Simulation summary

Ba3S2Se (P-3m1) by revTPSS => directionally averaged hole effective mass (harmonic mean) 0.585 m_0
Y4Ir2AgAuC2 (#139) by r2SCAN => electronic density of states near the Fermi level (within about 0.4 eV) 0.319 states/eV per atom, Γ-point frequency of the computational cell's topmost phonon branch 980.2 cm-1
Rb2AgAlI6 (#225) by r2SCAN => mass density 4.559 g/cm³, ⟨dNN⟩ 3.067 Å, a-axis lattice constant 11.59 Å, mean first-shell distance at the I site 2.781 Å
K2SrSnS4 (I-42m), -1.5% biaxial strain in the (001) plane by r2SCAN => minimum optical phonon frequency ω_min at the Γ point (imaginary modes negative) 69.53 cm-1, direction-averaged optical dielectric constant 4.288, zero-frequency electronic refractive index (directional average) 2.071, refractive index difference ne − no 0.074
ScAl2N3 (#187), +0.75% uniaxial deformation along [1-100] by r2SCAN => E_strain 0.312 meV per atom, applied uniaxial stress (σ > 0 for tension) 1.309 GPa
beta-Sn (I41/amd), +1% biaxial strain in the (110) plane by LDA => minimum optical phonon frequency ω_min at the Γ point (imaginary modes negative) 45.84 cm-1
HfCr5Ga2 (#115) by SOGGA11 => average volume per atom 14 A^3/atom
Li2ClBr (#115), pressure: 0.5 GPa by PBEsol => average volume per atom 22 A^3/atom
CdMgSTe (#25) by r2SCAN => mass density 4.266 g/cm³, ⟨dNN⟩ 2.588 Å, a-axis lattice constant 4.351 Å, b-axis lattice constant 4.374 Å, c-axis lattice parameter 6.063 Å, average nearest-neighbor distance at the 4-coordinate Mg site 2.629 Å
TiCo4Al3 (#139) by EAM (force field) (remark: without LO-TO splitting) => top zone-centre optical mode 313 cm-1
Mg3HgO4 (#156) by SevenNet-l3i5+D3(BJ) (machine-learned potential) => minimum optical phonon frequency ω_min at the Γ point (imaginary modes negative) 30.12 cm-1
SrNi2Al3 (#191) by SevenNet-l3i5 (machine-learned potential) => ΔEf -0.4 eV per atom